Computed values

Formula & Symmetry & System & Method & Remark & Result \\
\hline
amorphous Ga-Zn oxide (Ga:Zn = 5:1) & - & Ga atom (bonded to 4 O; 3.96 Å from the defect) at an O vacancy with one H 2.2 Å away (charge -1; as H on metal; the missing O was bonded to 2 Ga and 1 Zn; the metals nearest to the vacant site are Ga at 1.4 Å, Ga at 1.6 Å, Zn at 2.4 Å, Ga at 2.7 Å and Zn at 3.1 Å) & r²SCAN & not checked against measurements; a learned potential made the glass; metals trap two of the electrons; without the cell's charged background, about 0.2 eV higher per unit of positive charge; with the core hole its sign may differ & Ga 1s binding energy shift in the initial-state approximation, relative to the Ga mean in the pristine film 0.44 eV; initial-state Ga 1s core-level binding energy shift relative to the same atom in the defect-free structure 0.06 eV \\
short-circuited Au(111)/wurtzite Ga0.67Sc0.33N(0001)/Au(111) capacitor & - & 8-cation-layer monodomain film, minority cations ordered in zigzag chains, sharp interfaces, fcc Au electrodes strained to the film lattice, layer index increasing in the direction of the polarization & r2SCAN+rVV10 & not checked against measurements & electronic density of states D(EF) in cation layer 7 0.0064 per eV per cation; electronic density of states D(EF) in cation layer 8 0.031 per eV per cation \\
Ga-site vacancy with 2 H atoms added, near the interface of Al2O3 on (0001) GaN & - & in the GaN, 3.4 Å away from interface 1 with Al2O3, gallium face (0001) & TASK & one site in one model; a metastable level in HSE06; includes a wider rearrangement of the stack; an unsure charge correction; the same calculation in HSE06 missed its lab check & trap energy ET − EV for the +5/+4 transition, with respect to the GaN valence band 0.22 eV \\
hydroxylated α-phase Al2O3(0001) at 15.3 bridging OH per nm² & - & reaction O-AlMeCl* + H2O2 → O-AlCl(OMe)* + H2O (oxidant's insertion; following O-H* + AlMe2Cl → O-AlMeCl* + CH4; the grafted Al is bonded to one O and two OH of the surface), 1.37 nm² surface cell & r2SCAN+rVV10 & - & ε_HOMO of the starting slab relative to the vacuum level -6.27 eV; lowest unoccupied orbital energy of the unreacted slab on the vacuum scale -1.31 eV; energy of the slab's highest occupied state with respect to vacuum after reaction and desorption of any gaseous byproduct -6.29 eV; energy of the slab's lowest unoccupied state relative to the vacuum level after reaction and removal of any gas-phase product -1.14 eV \\
dangling bond of N3≡Ga• type near the Si3N4 interface with both polar faces of GaN & - & 0.6 Å into the GaN from interface 1, the Ga face, (0001), of GaN against Si3N4, total charge 0, reaction: Ga• + HF → Ga-F + H & RPBE & one path at one site in one model; the released atom ends up bonded, not free; an end point may not be fully relaxed; not checked against measurements & EIS − E(DB⁰) − E(HF, gas) 1.43 eV \\
Ge & Fd-3m & periodically ordered alloy containing 1 P_Ge per 16 Ge lattice sites, cell formula Ge15P, SG R3m, charge 0 & RPBE & - & average lattice parameter a referred to the host unit cell 5.819 Å \\
fluorine-terminated anatase TiO2(101) with 5.2 terminal and 5.2 bridging F atoms per square nanometre & - & Hf atom (bonded to 4 Cl, and to F of the surface) of intact adsorbed HfCl4, adsorption density 0.86 nm⁻² & r2SCAN ΔSCF on r2SCAN+rVV10 geometries & not checked against measurements; less sure for a transition metal in a compound & ΔBE(Hf 4f7/2) vs. gas-phase HfCl4 (reference Hf bonded to 4 Cl) -1.37 eV; Hf 4f7/2 XPS shift due to initial-state effects, relative to Hf with 4 bonded Cl neighbors in HfCl4 vapor -0.38 eV; screening contribution to the Hf 4f7/2 binding energy shift with respect to Hf bound to 4 Cl atoms in gaseous HfCl4 -0.99 eV \\
Al(CH3)2 adsorbed on Al-terminated γ-TiAl(110) precovered with 4.4 N(CH3)2 per nm² & - & 1.37 nm² cell & RPBE//rev-vdW-DF2 & the same calculation in rev-vdW-DF2 missed its lab check on clean surfaces; the layer rearranges into a higher form than its reference, and a lower one may exist; an adsorbed state may be short-lived & ΔE_ads relative to the clean surface (positive = weaker adsorption) 0.99 eV \\
aqueous oxidation of the Si-Si bond of Si(NH2)3-SiH3 (a cluster model of silicon-rich nitride) by HO2⁻ & - & multistep oxidation in 1 M etchant with 3 extra explicit solvent waters & PBE0-D3(BJ)/SMD//B3LYP-D4 & this method missed its lab check; the change with temperature is unreliable & base-10 logarithm of the per-bond Eyring rate in s⁻¹ at 80 °C and an etchant concentration of 1 mol L⁻¹ 5.1 \\
C2H5 adsorbed on Mo(110) precovered with 2.3 (EtCp) per nm² & - & 1.75 nm² cell & rev-vdW-DF2 & - & Bader charge on the adsorbate (net) -0.54 e; work function change upon adsorption, ΔΦ -0.02 eV; largest harmonic frequency of the adsorbed species 3008 1/cm \\
N-terminated (10-11) surface of epsilon-phase TaN containing one Ag-on-Ta point defect at a depth of 0.9 Å & - & - & RPBE on rescaled rev-vdW-DF2 geometries & the same calculation in rev-vdW-DF2 missed its lab check on pure metals; a host atom moved far off its site & substitutional energy of Ag at the Ta site (μ_Ag and μ_Ta from the pure solids) 2.40 eV; energy of segregation from the corresponding site 3.3 Å deep to this site (negative if favorable) -2.21 eV \\
CH3OH* → CH3O* + H* on Rh(111) precovered with 11.9 O/nm² & - & 1.01 nm² surface supercell & rev-vdW-DF2 & - & length of the breaking O-H bond in the transition state 1.59 Å; absolute value of the transition-state imaginary frequency, frozen slab 831 1/cm; q_Bader(ads) at the TS -0.15 e; ΔZPE‡ (forward) -0.24 eV \\
single Si vacancy in the near-interface region of Si2N2O on (001)-oriented Si & - & site with 4 bonded Si neighbours, 2.3 Å into Si from interface 1 & r²SCAN & one site in one model; one charge is only metastable; a nearby site is lower; a lower state of another sort isn't counted; includes a wider rearrangement of the stack; the same calculation in HSE06 missed its lab check & Et − Ev (0/-1), Si 1.24 eV \\
gas-phase protolysis Ni(dmap)2 + CH3OH → Ni(CH3O)(dmap) + Hdmap & - & Hdmap: 1-dimethylamino-2-propanol, dmap: 1-dimethylamino-2-propoxide & ωB97X-D3(BJ) (ωB97X-V for some structures) & - & activation entropy ΔS‡ at 298 K and 1 bar (triplet pathway, relative to isolated reactants) -149.5 J/(mol K); ΔZPE‡ relative to separated reactants (triplet path) -11.9 kJ mol⁻¹ \\
As2Se3 & C2/m & Pd replacing As (PdAs), Wyckoff letter i, multiplicity 4, first shell of 3 Se, mean neighbour distance 2.47 Å, atoms exchanged with the pure elements & r2SCAN+rVV10 with HSE06 band edges & not checked against measurements & formation energy (EF = Eg/2) 0.33 eV; favoured charge state with the Fermi energy at the middle of the band gap -1 e \\
Co & P63/mmc & O atoms dispersed at random in the lattice interstices, 3.1 defects per 100 lattice sites, initialized ferromagnetically & GGA-PBEsol & - & approximate relative contribution of cobalt to the PDOS at EF 99 %; approximate relative contribution of oxygen to the PDOS at EF 1 % \\